gas-phase bond fission of GaFBr<sub>2</sub> yielding GaFBr + Br by r2SCAN-D4//ωB97X-D3(BJ) (remark: not checked against measurements) → ΔE<sub>diss</sub>(0 K) 3.51 eV
gas-phase dissociation IrCp(CO)(N2) → IrCp(CO) + N2 by B2GP-PLYP-D3(BJ)//ωB97X-D3(BJ) (remark: not checked against measurements; a ground state's spin is unsure) → ΔE<sub>diss</sub>(0 K) 1.65 eV
gas-phase dissociation TiMeCl → TiMe + Cl by CCSD(T)//ωB97X-D3(BJ) (remark: not checked against measurements) → ΔE<sub>diss</sub>(0 K) 5.07 eV
the gas-phase dissociation Si(SiH3)Cl3 → SiCl3 + SiH3 by r2SCAN-D4//ωB97X-D3(BJ) (remark: not checked against measurements) → ΔE<sub>diss</sub>(0 K) 3.03 eV
gas-phase dissociation SbH2Ph → SbH2 + Ph by ωB97M-V//ωB97X-D3(BJ) (remark: not checked against measurements) → ΔE<sub>diss</sub>(0 K) 2.80 eV
gas-phase dissociation BH(OMe) → BH + OCH3 by PBE0-D3(BJ)//ωB97X-D3(BJ) (remark: not checked against measurements) → ΔE<sub>diss</sub>(0 K) 5.26 eV
Au(N<sub>2</sub>)(g) dissociating to Au(g) and N<sub>2</sub>(g) by CCSD(T)//ωB97X-D3(BJ) (remark: not checked against measurements) → ΔE<sub>diss</sub>(0 K) 0.02 eV
gas-phase bond fission of ZrF<sub>2</sub>(NH<sub>2</sub>) yielding ZrF(NH<sub>2</sub>) + F by r2SCAN-D4//ωB97X-D3(BJ) (remark: not checked against measurements; a ground state's spin is unsure) → ΔE<sub>diss</sub>(0 K) 7.00 eV
gas-phase bond fission of SnFBr yielding SnBr + F by ωB97M-V//ωB97X-D3(BJ) (remark: not checked against measurements) → ΔE<sub>diss</sub>(0 K) 5.02 eV
the gas-phase dissociation Pt(MeCp)Me3 → PtMe3 + MeCp by ωB97M-V//ωB97X-D3(BJ) (remark: not checked against measurements) → ΔE<sub>diss</sub>(0 K) 3.26 eV
gas-phase dissociation AlH(OMe)2 → Al(OMe)2 + H by ωB97M-V//ωB97X-D3(BJ) (remark: not checked against measurements) → ΔE<sub>diss</sub>(0 K) 3.75 eV
gas-phase dissociation IrCp(py) → IrCp + pyridine, py: pyridine by PBE0-D3(BJ)//ωB97X-D3(BJ) (remark: not checked against measurements) → ΔE<sub>diss</sub>(0 K) 3.61 eV
the gas-phase dissociation 1,4-C6H4F2 → C6H3F2 (SMILES Fc1[c]cc(F)cc1) + H, parent molecule: 1,4-difluorobenzene by ωB97M-V//ωB97X-D3(BJ) (remark: not checked against measurements) → ΔE<sub>diss</sub>(0 K) 4.96 eV
gas-phase dissociation GeH(OMe) → GeH + OCH3 by B2GP-PLYP-D3(BJ)//ωB97X-D3(BJ) (remark: not checked against measurements) → ΔE<sub>diss</sub>(0 K) 3.83 eV
gas-phase bond fission of CrO<sub>2</sub>(OH)<sub>2</sub> yielding CrO(OH)<sub>2</sub> + O by ωB97M-V//ωB97X-D3(BJ) (remark: not checked against measurements; unsure, as CCSD(T) disagrees; the double hybrid and the other functionals disagree) → ΔE<sub>diss</sub>(0 K) 3.83 eV
loss of CH<sub>2</sub> from CF<sub>3</sub>CH<sub>2</sub> to give CF<sub>3</sub> in the gas phase, parent molecule: 2,2,2-trifluoroethyl radical by ωB97M-V//ωB97X-D3(BJ) (remark: not checked against measurements) → ΔE<sub>diss</sub>(0 K) 4.64 eV
loss of OH from ScH<sub>2</sub>(OH) to give ScH<sub>2</sub> in the gas phase by CCSD(T)//ωB97X-D3(BJ) (remark: not checked against measurements) → ΔE<sub>diss</sub>(0 K) 5.85 eV
gas-phase dissociation InH2(iPr) → InH(iPr) + H by r2SCAN-D4//ωB97X-D3(BJ) (remark: not checked against measurements) → ΔE<sub>diss</sub>(0 K) 2.82 eV
gas-phase bond fission of WF<sub>4</sub>Cl yielding WF<sub>3</sub>Cl + F by r2SCAN-D4//ωB97X-D3(BJ) (remark: not checked against measurements; a ground state's spin is unsure) → ΔE<sub>diss</sub>(0 K) 5.03 eV
gas-phase bond fission of InH<sub>2</sub>F yielding InH<sub>2</sub> + F by PBE0-D3(BJ)//ωB97X-D3(BJ) (remark: not checked against measurements) → ΔE<sub>diss</sub>(0 K) 4.93 eV
gas-phase dissociation MnMe(CO)2 → MnMe(CO) + CO by r2SCAN-D4//ωB97X-D3(BJ) (remark: not checked against measurements; a structure keeps a stray imaginary mode) → ΔE<sub>diss</sub>(0 K) 0.83 eV
gas-phase bond fission of MoF<sub>2</sub>Cl<sub>3</sub> yielding MoFCl<sub>3</sub> + F by B2GP-PLYP-D3(BJ)//ωB97X-D3(BJ) (remark: not checked against measurements) → ΔE<sub>diss</sub>(0 K) 3.56 eV
the gas-phase dissociation Ga(NMe3) → Ga + NMe3 by CCSD(T)//ωB97X-D3(BJ) (remark: not checked against measurements) → ΔE<sub>diss</sub>(0 K) 0.51 eV
gas-phase bond fission of NiHF yielding NiH + F by PBE0-D3(BJ)//ωB97X-D3(BJ) (remark: not checked against measurements) → ΔE<sub>diss</sub>(0 K) 4.28 eV